copper zinc phosphide Cu₃Zn₃P₄ (#215), sulfur dopant on a phosphorus site (S_P), 6.25% S substitution | PBE | density of states within about 0.4 eV of the Fermi energy: 0.389 states/eV per atom
Fe-Co-Al compound Fe₃Co₂Al (#123), neutral iron monovacancy (V_Fe) (8-fold site), 24 atoms per supercell | PBEsol | density of states within about 0.4 eV of the Fermi energy: 0.795 states/eV per atom | spin polarization around the Fermi energy: -47.82 % | total spin moment m_s of the cell: 37.52 μ_B | highest spin moment of any atom: 2.721 μ_B
tantalum tungsten molybdenum sulfide TaW₂MoS₈ (#156), neutral sulfur antisite on the tungsten site (S_W) (site 2 of 2), 36 atoms per supercell | optB88-vdW | density of states within about 0.4 eV of the Fermi energy: 0.239 states/eV per atom
HfTi2N3 (P-3m1), neutral Ti-on-Hf antisite, 24-atom cell | r2SCAN | density of states within about 0.4 eV of the Fermi energy: 0.384 states/eV per atom